formula & symmetry & system & method & remark & result & lab value \\
\hline
Ga2S2Te & I41md & biaxially strained by +1.6% in the (001) plane & PET-OMat-S+D3(BJ) (machine-learned potential) & - & energy relative to the unstrained cell 2.421 meV/atom; mean in-plane stress, positive in tension 0.954 GPa & - \\
YSc2In3N6 & Imm2 & - & DFT-PBEsol & - & computed band gap 0.50 eV & - \\
Au3In5Sn3Sb & Amm2 & - & DFT-PBEsol & - & computed band gap 0.00 eV & - \\
Li9Sn4 & P63/mmc & +1.6% biaxial strain in the (0001) plane, other dimensions held & DFT-PBE & - & mean distance to the nearest neighbour 2.823 Å; shortest distance from Sn to its first shell of neighbours 2.695 Å; longest distance from Sn to its first shell of neighbours 3.391 Å & - \\
MgZnO2 & R-3m & R-3m order with 25% unlike pairs & MACE-MPA-0+D3(BJ) (machine-learned potential) & - & volume 9.7 Å³ per atom & - \\
cubic Laves phase ThRu2 & - & biaxially strained by +2% in the (001) plane & CHGNet 0.3.0 (machine-learned potential) & - & energy relative to the unstrained cell -0.303 meV/atom; mean in-plane stress, positive in tension -0.015 GPa & - \\
LaSc5Al2O12 & Cm & - & DFT-PBE & - & hole mass (harmonic mean over directions) 2.206 m_e & - \\
Na2TaO3 & C2/m & - & rSCAN & - & mean electron mass 2.15 electron masses & - \\
Li3NO4 & Pnma & - & DFT-PBE & - & computed band gap 5.36 eV & - \\
Sr2Ag5Zn5 & P6mm & biaxially strained by +1% in the (0001) plane & PET-OMat-S (machine-learned potential) & - & energy relative to the unstrained cell 1.075 meV/atom; mean in-plane stress, positive in tension 0.811 GPa & - \\
Fe4Co2PtNi & Amm2 & - & EAM (force field) & doubtful: it relaxed to a cell whose proportions differ from the given one's by over 8%; without LO-TO splitting & top optical phonon 307 cm⁻¹ & - \\
VN & P63mc & +0.5% biaxial strain in the (0001) plane & SCAN & - & computed band gap 0.00 eV & unstrained VN (NaCl type, Fm-3m): band gap 0 eV (a metal, no gap) \\
PbCaFeTaO6 & F-43m & pressurized to 6 GPa & DFT-PBE & doubtful & largest spin moment on one atom 0.838 μB & - \\
Sn2CO6 & C2 & - & DFT (LDA) & - & computed band gap 1.86 eV & - \\
beta-tin nitride & - & +0.75% uniaxial deformation along [0001] & DFT-PBE & - & energy relative to the unstrained cell 0.654 meV/atom; uniaxial stress, positive in tension 1.550 GPa & - \\
PdCo3 & R-3m & - & PET-OMat-S (machine-learned potential) & - & elastic constant C44 73.89 GPa; Poisson's ratio (Hill average) 0.294; longitudinal speed of sound in a polycrystal 5.593 km/s; transverse speed of sound in a polycrystal 3.020 km/s; elastic Debye temperature 436.3 K & - \\
GeBiSb3Te7 & P3m1 & - & rVV10 & doubtful: the gap is so narrow that the bands may be inverted & mean electron mass 0.10 electron masses & - \\
KLiH2Te2 & Pm & -0.8% uniaxial deformation along [001] & DFT-PBE & - & lattice constant a 4.808 Å; lattice constant b 5.232 Å; lattice constant c 7.114 Å; density 2.915 g/cm³; mean distance to the nearest neighbour 2.026 Å; shortest distance from Li to its first shell of neighbours 2.341 Å & - \\
Mo5B6 & Cmmm & on the lattice of Ta5B6 & DFT-r2SCAN & - & density of states within about 0.4 eV of the Fermi level 0.447 states/eV per atom & - \\
MgZn3S2Te2 & P3m1 & - & DFT-PBE & - & volume 25.5 Å³ per atom & - \\
cubic perovskite lead titanate & - & relaxed from Pmmm & DFT-r2SCAN & doubtful: it includes the strain energy of another functional's geometry & energy of formation -2.50 eV per atom & PbTiO3 (P4mm): formation enthalpy -1195 kJ/mol (298 K) \\
YGa4AlN6 & P3m1 & - & DFT-PBE & - & computed smallest direct gap 1.780 eV & - \\
WMoCo6 & P-6m2 & +2% uniaxial deformation along [0001] & DFT-PBE & - & lattice constant a 5.080 Å; lattice constant c 4.169 Å; density 11.29 g/cm³; mean distance to the nearest neighbour 2.489 Å; shortest distance from Mo to its first shell of neighbours 2.541 Å; longest distance from Mo to its first shell of neighbours 2.569 Å & - \\
Ba2CaHf3O9 & Amm2 & +1.2% uniaxial deformation along [100] & DFT-PBE & - & computed smallest direct gap 3.849 eV & - \\
BN (boron nitride) & - & 2D slab & HSE06@PBE & - & ionization potential 6.64 eV & - \\
TmNi2B2C (thulium nickel borocarbide) & I4/mmm & strained +3% in shear between [001] and [100] & DFT-PBE & - & net moment 0.24 μB per atom & - \\
GeSb2Se2Te2 & R-3m & biaxially strained by +3% in the (0001) plane & DFT-r2SCAN & - & computed band gap 0.00 eV & - \\
TiTaVSi6 & P2 & biaxially strained by -3% in the (001) plane & DFT-PBEsol & - & volume 12.9 Å³ per atom & - \\
MoWS2Se2 & P-6m2 & biaxially strained by -0.75% in the (0001) plane & PET-MAD-S 1.6+D3(BJ) (machine-learned potential) & - & energy relative to the unstrained cell 1.745 meV/atom; mean in-plane stress, positive in tension -2.041 GPa & - \\
NaTl-type lithium aluminide & - & +2% uniaxial deformation along [001] & PBE+D3(BJ) & without LO-TO splitting & top optical phonon 395 cm⁻¹ & - \\
GdDy2NbO7 & Cmcm & - & PBE+U & - & volume 13.7 Å³ per atom & - \\
TiWCN & R3m & - & DFT-PBE & - & lattice constant a 3.055 Å; lattice constant c 15.11 Å; density 10.51 g/cm³; mean distance to the nearest neighbour 2.136 Å & - \\